DFT results

We ran rev-vdW-DF2 on SeOF2 (Pca21) (remark: doubtful) and found that its effective mass of electrons is 0.95 m_e. We ran PBEsol+DMFT on FeIr6Cu (P4/mmm) (-3.6% uniaxial strain along [110]) and found that its highest long-lived on-site d-electron moment in the paramagnetic (PM) phase is 1.151 μ_B, its instantaneous d-shell moment (maximum over sites) is 2.128 μ_B and its quasiparticle mass enhancement is 1.308. We ran r2SCAN on Ti4N3SO (Cm) (+1.6% biaxial strain in the (001) plane) and found that its d_max from N to its first coordination shell is 2.248 Å and its (001) out-of-plane strain is -0.902 %. We ran rVV10 on FePdAs (P4/nmm) and found that its ΔHf is -0.14 eV per atom.